We ran a collision-limit estimate on PBE0-D3(BJ) with Lindemann falloff on the gas-phase reaction Co(acac)2 → Co(CH3C(O)CHCO)(acac) + CH3 (acac: acetylacetonate) (remark: not checked against measurements; a ground state's spin is unsure) and found that its log10 of an upper bound on the rate constant in s⁻¹ (300 °C, in 100 Pa of N2) is -11.9.
We ran a collision-limit estimate on ωB97M-V//PBE0-D3(BJ) with Lindemann falloff on the gas-phase reaction cyclo[C(CH2CH3)(SiCl3)CHCHCHCH] → EtCp + SiCl3 (remark: not checked against measurements) and found that its log10 of an upper bound on the rate constant in s⁻¹ (300 °C, in 100 Pa of N2) is -7.3.
We ran a collision-limit estimate on PBE0-D3(BJ) with Lindemann falloff on the gas-phase reaction Al(CH3CH(CH2)CH3)Br2 → Al(CH3CHCH2)Br2 + CH3 (remark: not checked against measurements) and found that its log10 of an upper bound on the rate constant in s⁻¹ (300 °C, in 100 Pa of N2) is -9.7.
When the gas-phase reaction Ir(MeCp)(chd) → Ir(chd) + MeCp (chd: 1,3-cyclohexadiene) is calculated with a collision-limit estimate on CCSD(T)//PBE0-D3(BJ) with Lindemann falloff (remark: not checked against measurements), the log10 of an upper bound on the rate constant in s⁻¹ (300 °C, in 100 Pa of N2) is -26.6.
We ran a collision-limit estimate on CCSD(T)//PBE0-D3(BJ) with Lindemann falloff on the gas-phase reaction CH3CH(CH3)OH → CH3CHOH + CH3 (remark: not checked against measurements) and found that its log10 of an upper bound on the rate constant in s⁻¹ (300 °C, in 100 Pa of N2) is -13.7.
We ran transition-state theory on PBE0-D3(BJ) with Lindemann falloff on the gas-phase reaction Ru(C2H5)Cp(CO)2 → RuHCp(CO)2 + C2H4 (remark: the same calculation in ωB97M-V missed its lab check on main-group rates; a bond opens before this saddle, over an unknown barrier) and found that its log10 of an upper bound on the rate constant in s⁻¹ (300 °C, in 100 Pa of N2) is -5.0.
We ran transition-state theory on ωB97M-V//PBE0-D3(BJ) with Lindemann falloff on the gas-phase reaction Al(iPr-amd)(CH3)2 → Al(CH3)3 + CH3CH(CH3)NCNCH(CH3)CH3 (iPr-amd: N,N'-diisopropylacetamidinate) (remark: this method missed its lab check on main-group rates; the saddle lies below the separated products; a bond opens before this saddle, over an unknown barrier) and found that its log10 of an upper bound on the rate constant in s⁻¹ (300 °C, in 100 Pa of N2) is -9.6.
We ran a collision-limit estimate on ωB97M-V//PBE0-D3(BJ) with Lindemann falloff on the gas-phase reaction AlH2(iPr-amd) → AlH2 + iPr-amd (iPr-amd: N,N'-diisopropylacetamidinate) (remark: not checked against measurements) and found that its log10 of an upper bound on the rate constant in s⁻¹ (300 °C, in 100 Pa of N2) is -27.5.
When the gas-phase reaction SiH3N(C(CH3)(NCH(CH3)2))(CH(CH3)2) → HiPr-amd + SiH2 (HiPr-amd: N,N'-diisopropylacetamidine) is calculated with transition-state theory on PBE0-D3(BJ) with Lindemann falloff (remark: the same calculation in ωB97M-V missed its lab check on main-group rates; the saddle lies below the separated products), the log10 of an upper bound on the rate constant in s⁻¹ (300 °C, in 100 Pa of N2) is -6.2.
When the gas-phase reaction Ru(EtCp)(dmpd) → Ru(dmpd) + EtCp (dmpd: 2,4-dimethylpentadienyl) is calculated with a collision-limit estimate on ωB97M-V//PBE0-D3(BJ) with Lindemann falloff (remark: not checked against measurements), the log10 of an upper bound on the rate constant in s⁻¹ (300 °C, in 100 Pa of N2) is -25.2.
We ran a collision-limit estimate on ωB97M-V//PBE0-D3(BJ) with Lindemann falloff on the gas-phase reaction AlBrCl2 → AlCl2 + Br (remark: not checked against measurements) and found that its log10 of an upper bound on the rate constant in s⁻¹ (300 °C, in 100 Pa of N2) is -23.6.
We ran a collision-limit estimate on CCSD(T)//PBE0-D3(BJ) with Lindemann falloff on the gas-phase reaction SiH3OH → SiH2OH + H (remark: not checked against measurements) and found that its log10 of an upper bound on the rate constant in s⁻¹ (300 °C, in 100 Pa of N2) is -19.6.
When the gas-phase reaction Co(CO)4 → Co(CO)3 + CO is calculated with a collision-limit estimate on ωB97M(2)//PBE0-D3(BJ) with Lindemann falloff (remark: not checked against measurements; far from the other functionals), the log10 of an upper bound on the rate constant in s⁻¹ (300 °C, in 100 Pa of N2) is -0.1.
We ran transition-state theory on ωB97M(2)//PBE0-D3(BJ) with Lindemann falloff on the gas-phase reaction Ni(acac)2 → Ni(acac)(CH3) + CH3C(O)CHCO (acac: acetylacetonate) (remark: the same calculation in ωB97M-V missed its lab check on main-group rates; the saddle lies below the separated products; a ground state's spin is unsure; a bond opens before this saddle, over an unknown barrier; the products need a change of spin) and found that its log10 of an upper bound on the rate constant in s⁻¹ (300 °C, in 100 Pa of N2) is -6.2.
We ran a collision-limit estimate on CCSD(T)//PBE0-D3(BJ) with Lindemann falloff on the gas-phase reaction NbCp(CO)4 → Nb(CO)4 + Cp (remark: not checked against measurements) and found that its log10 of an upper bound on the rate constant in s⁻¹ (300 °C, in 100 Pa of N2) is -21.8.
We ran a collision-limit estimate on PBE0-D3(BJ) with Lindemann falloff on the gas-phase reaction Zr(N(CH3)2)3Cp → Zr(N(CH3)2)3 + Cp (remark: not checked against measurements) and found that its log10 of an upper bound on the rate constant in s⁻¹ (300 °C, in 100 Pa of N2) is -15.3.
We ran a collision-limit estimate on CCSD(T)//PBE0-D3(BJ) with Lindemann falloff on the gas-phase reaction Rh(Me-amd)(CO)2 → Rh(Me-amd)(CO) + CO (Me-amd: N,N'-dimethylacetamidinate) (remark: not checked against measurements) and found that its log10 of an upper bound on the rate constant in s⁻¹ (300 °C, in 100 Pa of N2) is -1.4.
When the gas-phase reaction CH3CH(CH3)NCH2 → CH3CHNCH2 + CH3 is calculated with a collision-limit estimate on PBE0-D3(BJ) with Lindemann falloff (remark: not checked against measurements), the log10 of an upper bound on the rate constant in s⁻¹ (300 °C, in 100 Pa of N2) is -7.7.
When the gas-phase reaction Al(N(CH3)2)Br2 → Al(CH3NCH2)Br2 + H is calculated with a collision-limit estimate on r²SCAN-D4//PBE0-D3(BJ) with Lindemann falloff (remark: not checked against measurements), the log10 of an upper bound on the rate constant in s⁻¹ (300 °C, in 100 Pa of N2) is -15.3.
We ran a collision-limit estimate on ωB97M-V//PBE0-D3(BJ) with Lindemann falloff on the gas-phase reaction AlH2(hfac) → AlH(hfac) + H (hfac: hexafluoroacetylacetonate) (remark: not checked against measurements) and found that its log10 of an upper bound on the rate constant in s⁻¹ (300 °C, in 100 Pa of N2) is -8.2.
We ran a collision-limit estimate on ωB97M-V//PBE0-D3(BJ) with Lindemann falloff on the gas-phase reaction AlF → Al + F (remark: not checked against measurements) and found that its log10 of an upper bound on the rate constant in s⁻¹ (300 °C, in 100 Pa of N2) is -54.7.
We ran a collision-limit estimate on r²SCAN-D4//PBE0-D3(BJ) with Lindemann falloff on the gas-phase reaction Rh2Cl2(PF3)4 → Rh2Cl2(PF3)3 + PF3 (remark: not checked against measurements; the program warned about an electronic state) and found that its log10 of an upper bound on the rate constant in s⁻¹ (300 °C, in 100 Pa of N2) is -1.4.
We ran a collision-limit estimate on ωB97M-V//PBE0-D3(BJ) with Lindemann falloff on the gas-phase reaction CH3C(NH)NH2 → CH2C(NH)NH2 + H (remark: not checked against measurements) and found that its log10 of an upper bound on the rate constant in s⁻¹ (300 °C, in 100 Pa of N2) is -19.9.
We ran transition-state theory on CCSD(T)//PBE0-D3(BJ) with Lindemann falloff on the gas-phase reaction Al(CH2CHCH2)(CH3)2 → AlH(CH3)2 + CH2CCH2 (remark: the same calculation in ωB97M-V missed its lab check on main-group rates; a bond opens before this saddle, over an unknown barrier) and found that its log10 of an upper bound on the rate constant in s⁻¹ (300 °C, in 100 Pa of N2) is -4.1.
When the gas-phase reaction Cu(P(CH3)3)Cp → Cu(P(CH3)3) + Cp is calculated with a collision-limit estimate on ωB97M-V//PBE0-D3(BJ) with Lindemann falloff (remark: not checked against measurements; unsure, as CCSD(T) disagrees), the log10 of an upper bound on the rate constant in s⁻¹ (300 °C, in 100 Pa of N2) is -12.3.
When the gas-phase reaction Cu(P(CH3)3)(acac) → Cu(P(CH3)3) + acac (acac: acetylacetonate) is calculated with a collision-limit estimate on CCSD(T)//PBE0-D3(BJ) with Lindemann falloff (remark: not checked against measurements), the log10 of an upper bound on the rate constant in s⁻¹ (300 °C, in 100 Pa of N2) is -20.2.
We ran a collision-limit estimate on ωB97M-V//PBE0-D3(BJ) with Lindemann falloff on the gas-phase reaction MoOF3 → MoF3 + O (remark: not checked against measurements) and found that its log10 of an upper bound on the rate constant in s⁻¹ (300 °C, in 100 Pa of N2) is -35.0.
When the gas-phase reaction Al(CH3CH(CH3)O)(N(CH3)2)2 → Al(N(CH3)2)2 + CH3CH(CH3)O is calculated with a collision-limit estimate on CCSD(T)//PBE0-D3(BJ) with Lindemann falloff (remark: not checked against measurements), the log10 of an upper bound on the rate constant in s⁻¹ (300 °C, in 100 Pa of N2) is -25.0.
We ran a collision-limit estimate on ωB97M(2)//PBE0-D3(BJ) with Lindemann falloff on the gas-phase reaction Nb((CH3)3CN)(N(CH3)2)3 → Nb((CH3)3CN)(N(CH3)2)2 + N(CH3)2 (remark: not checked against measurements) and found that its log10 of an upper bound on the rate constant in s⁻¹ (300 °C, in 100 Pa of N2) is -12.0.
When the gas-phase reaction cyclo[CH2CH2CH2CH2CH2CH2CHCH] → cyclo[CH2CH2CH2CHCH2CH2CHCH] + H is calculated with a collision-limit estimate on PBE0-D3(BJ) with Lindemann falloff (remark: not checked against measurements), the log10 of an upper bound on the rate constant in s⁻¹ (300 °C, in 100 Pa of N2) is -16.6.
We ran a collision-limit estimate on PBE0-D3(BJ) with Lindemann falloff on the gas-phase reaction CH3CHCHCCH → CH2CHCHCCH + H (remark: not checked against measurements) and found that its log10 of an upper bound on the rate constant in s⁻¹ (300 °C, in 100 Pa of N2) is -13.4.
We ran a collision-limit estimate on ωB97M-V//PBE0-D3(BJ) with Lindemann falloff on the gas-phase reaction Si3H8 → SiH3SiHSiH3 + H (remark: not checked against measurements) and found that its log10 of an upper bound on the rate constant in s⁻¹ (300 °C, in 100 Pa of N2) is -16.0.